DFT results

4H-SiC, oxygen interstitial paired with a vacant silicon site, 4H polytype, charge +1, spin 1/2, on the hexagonal site of Si, about Cs symmetry, nucleus: C with 4 Si at 1.88 to 1.89 Å, 2.88 Å from the atom with the most spin, mean of 2 alike by PBEsol on HSE06 geometries (remark: a lower, rearranged state exists) => carbon-13 contact hyperfine coupling 16.6 MHz, b(¹³C) (where A∥ = a + 2b) 4.54 MHz, N↑ − N↓ in the atom's Voronoi cell 0.044 electrons
C in Fd-3m, #227, boron–vacancy pair, charge 0, spin 1/2, about Cs symmetry, nucleus: C with 4 C at 1.53 to 1.55 Å, 2.43 Å from the atom with the most spin, mean of 2 alike by HSE06 (remark: may be spin-contaminated) => carbon-13 contact hyperfine coupling 26.4 MHz, b(¹³C) (where A∥ = a + 2b) 4.23 MHz, N↑ − N↓ in the atom's Voronoi cell 0.032 electrons, site-projected net spin of s character (PAW sphere) 0.004 electrons, net p-electron spin within the atom's projector augmented-wave sphere 0.021 electrons